DFT results

CuBe$_2$GaTe$_4$ (I$\bar{4}$, no. 82) by DD-r2SCANH with spin-orbit coupling → DD-r²SCANH direct–fundamental gap difference E$_g$,dir − E$_g$ 0.22 eV
Zr$_2$Ge (P$\bar{6}$2m, no. 189) by r2SCAN meta-GGA → theoretical E$_g$ 0.00 eV
ordered Ta$_{0.5}$Nb$_{0.5}$O$_2$ (110) (I4$_1$/a, no. 88) by r2SCAN meta-GGA → surface energy γ 1.30 J/m^2
Ba$_{16}$HfSn$_7$O$_{32}$ (C2/m, no. 12) by r2SCANh → formation energy per atom -2.72 eV per atom
AgFe2Mo3O12 (P-1) by r2SCAN+U → volume 14.3 Å3/atom
HfTi$_2$Tc (Immm, no. 71) by r2SCAN meta-GGA → formation energy per atom -0.33 eV per atom
GaTi4N3 (P63/mmc), face: (0 0 1), rich: N by r2SCAN meta-GGA → surface energy of the most stable (001) termination in the N-rich limit 1.55 J/m^2, Φ of the (001) surface (lowest-energy termination, N-rich limit) 4.20 eV
arsenopyrite-type IrN$_2$, cobalt interstitial by r2SCAN meta-GGA → volume occupied by a single inserted Co atom 15.2 Å3, difference in total cell magnetic moment (with minus without one interstitial Co atom) 2.99 μ_B